DFT results

With PBEsol, we obtain for a Si-for-Tl substitution in cubic cesium sodium thallium fluoride Cs2NaTlF6 in Fm-3m (substitution level 1/4) an energy of substitution of -5.69 eV.
Calculations on a Mg-for-Bi substitution (3-fold site) in rhombohedral bismuth arsenide Bi4As3 in R-3m (substitution level 1/16) with BEEF-vdW (remark: doubtful: it includes the strain energy of another functional's geometry) yield an energy of substitution of -0.61 eV.
With PBEsol, we obtain for the (0 0 1) surface of orthorhombic intermetallic TiV3 in Cmcm (film thickness 10.5 Å) a density of electronic states g(E) within roughly 0.2 eV on either side of the Fermi level of 1.608 states/eV per atom.
With r2SCAN, we obtain for the (11-20) surface of hexagonal intermetallic ZrAuIn in P6_3mc (film thickness 4.6 Å) a vacuum work function of 4.39 eV.